Within PET-OMat-S (machine-learned potential), the cobalt niobium silicide Co2NbSi2 (Fmmm) is found to have a highest phonon frequency at q = 0 for the cell used in the calculation of 528.9 cm-1. Within LDA, Ca2AuSb (I4/mmm) is found to have a highest phonon frequency at q = 0 for the cell used in the calculation of 236.9 cm-1. Within LDA, the gold aluminum sulfide AuAlS2 (I-42d) is found to have a highest phonon frequency at q = 0 for the cell used in the calculation of 449.3 cm-1 and a hole eff. mass (directional harmonic avg.) of 0.496 m_0. Na2AlInH8 (Amm2) was studied in r2SCAN, where its highest phonon frequency at q = 0 for the cell used in the calculation equals 1834 cm-1 and its NaInH4–NaAlH4 mixing energy (Cmcm endmembers as reference) equals 2.245 meV atom⁻¹. the scandium indium gallium nitride Sc2InGa2N5 (C2/m) was studied in r2SCAN, where its highest phonon frequency at q = 0 for the cell used in the calculation equals 671.1 cm-1. the sodium strontium bromide Na2SrBr4 (C2/m) was studied in r2SCAN, where its highest phonon frequency at q = 0 for the cell used in the calculation equals 175.7 cm-1. RbVOBrCl3 (P1) was studied in PET-OMat-S (machine-learned potential) (remark: doubtful: it relaxed to a cell whose proportions differ from the given one's by over 8%), where its highest phonon frequency at q = 0 for the cell used in the calculation equals 999.4 cm-1 and its RbVOBr4–RbVOCl4 mixing energy (C2 endmembers as reference) equals 1.165 meV atom⁻¹. HfZrIr2As2 (P-4m2) was studied in PET-OMAD-S (machine-learned potential), where its highest phonon frequency at q = 0 for the cell used in the calculation equals 235.9 cm-1 and its ZrIrAs–HfIrAs mixing energy (F-43m endmembers as reference) equals -1.264 meV atom⁻¹. tetragonal lanthanum vanadate (I41/amd) was studied in r2SCAN, where its highest phonon frequency at q = 0 for the cell used in the calculation equals 882.0 cm-1. Within r2SCAN, SnO2 (Pbca) is found to have a highest phonon frequency at q = 0 for the cell used in the calculation of 739.5 cm-1. Cs2RbNa3As2 (R-3m) was studied in HSE06, where its highest phonon frequency at q = 0 for the cell used in the calculation equals 264.2 cm-1. Within PBEsol, SrPbBr2Cl2 (P-4m2) is found to have a highest phonon frequency at q = 0 for the cell used in the calculation of 162.8 cm-1. Within HSE06, the sodium yttrium bismuth telluride Na2YBiTe4 (P2/m) is found to have a highest phonon frequency at q = 0 for the cell used in the calculation of 175.2 cm-1. Within HSE06, CsNaLiTaS4 (I-4) is found to have a highest phonon frequency at q = 0 for the cell used in the calculation of 441.7 cm-1 and a CsNa2TaS4–CsLi2TaS4 mixing energy (I-42m endmembers as reference) of -8.825 meV atom⁻¹. Within r2SCAN, Mg2Hg2TeSe3 (Cm) is found to have a highest phonon frequency at q = 0 for the cell used in the calculation of 287.4 cm-1 and a MgHgSe2–MgHgTe2 mixing energy (Cm endmembers as reference) of 10.93 meV atom⁻¹. CaFeCoSiP (Imm2) was studied in MACE-MPA-0 (machine-learned potential), where its highest phonon frequency at q = 0 for the cell used in the calculation equals 370.5 cm-1 and its CaCo2SiP–CaFe2SiP mixing energy (I4mm endmembers as reference) equals -13.03 meV atom⁻¹.